Calculated properties

## rhombohedral hafnium gallium carbide Hf2GaC (R-3m), (11-20) surface, 8.1 Å slab
r²SCAN results
work function φ: 3.33 eV

## trigonal tin ditelluride (P-3m1), neutral Te vacancy (V_Te), supercell size: 27 atoms, chemical potential limit: Te-rich
MS0 results
remark: doubtful: it includes the strain energy of another functional's geometry
formation energy E_f: 0.26 eV

## tetragonal palladium cadmium phosphide Pd5CdP (P4/mmm)
GGA-PBEsol results
near-Fermi-level density of states (DOS, window half-width ≈ 0.4 eV): 0.422 states/eV per atom

## rhombohedral rubidium potassium hydride Rb4KH5 (R-3m), neutral Rb vacancy (V_Rb) (site 2 of 2), 40 atoms per supercell
r²SCAN results
mean outward relaxation of the nearest neighbours around the defect: 0.235 Å
maximum host-atom displacement: 0.244 Å

## tetragonal Ir-Rh-Co-Ni compound Ir2RhCo4Ni (P4/mmm), neutral Ir vacancy (V_Ir) (next to 8 Co and 4 Ni), 32 atoms per supercell, pure elements as reference
rMS-RPBEl results
remark: doubtful: it includes the strain energy of another functional's geometry
formation energy E_f: 1.74 eV

## cubic Ta-V-Ru compound TaV2Ru (F-43m), (110) surface, 8.6 Å slab
HSE results
calculated electronic band gap: 0.00 eV

## tetragonal cesium copper manganese chloride Cs2CuMnCl6 (I4/mmm), (100) surface, 3.6 Å slab
r2SCAN+rVV10 results
electron affinity: 5.02 eV

## trigonal zirconium palladium telluride ZrPdTe4 (P-3m1), neutral Te-on-Zr antisite defect (Te_Zr), 24 atoms per supercell
rev-vdW-DF2 results
near-Fermi-level density of states (DOS, window half-width ≈ 0.4 eV): 0.454 states/eV per atom

## tetragonal zirconium iridium platinum silicide Zr2Ir3PtSi4 (P-4m2), neutral Zr-on-Ir antisite defect (Zr_Ir) (4-fold site), 40 atoms per supercell, pure elements as reference
AM05 results
remark: doubtful: it includes the strain energy of another functional's geometry
formation energy E_f: 1.22 eV

## Hf-Ag compound HfAg, (001)-oriented film, ≈13 Å thick, Hf → Zr substitution at the outermost Hf sites
HSE results
calculated electronic band gap: 0.00 eV

## tetragonal Mg-Hf-Zr compound Mg3HfZr12 (P4/mmm), Cu substituting for Mg (Cu_Mg) (site 1 of 2), 1 in every 6 substituted
r2SCAN+SOC results
near-Fermi-level density of states (DOS, window half-width ≈ 0.4 eV): 1.062 states/eV per atom

## Cu3Au-type VIr3, Pd substituting for vanadium (Pd_V), 1 in every 8 substituted
SCAN+rVV10 results
near-Fermi-level density of states (DOS, window half-width ≈ 0.4 eV): 0.676 states/eV per atom

## trigonal indium gallium aluminum phosphide In2Ga5AlP8 (P3m1), neutral P vacancy (V_P) (site 6 of 8), 48 atoms per supercell, pure elements as reference
MACE-MPA-0+D3(BJ) (machine-learned potential) results
formation energy E_f: 2.27 eV

## L12 TaRh3, Mg substituting for Ta (Mg_Ta), 1 in every 8 substituted
MACE-MPA-0 (machine-learned potential) results
substitution energy E_sub: 1.43 eV

## triclinic In4Ga4P7As (P1)
GGA-PBEsol results
unit cell dimension a: 4.020 Å
b lattice parameter: 6.982 Å
lattice parameter c: 13.92 Å

## tetragonal neptunium nickel germanide NpNi2Ge2 (I4/mmm), (100) surface, 8.0 Å slab
rVV10 results
remark: not the ground state
near-Fermi-level density of states (DOS, window half-width ≈ 0.2 eV): 1.130 states/eV per atom
spin polarization P close to the Fermi level: 53.28 %
largest on-site spin moment: 3.729 μ_B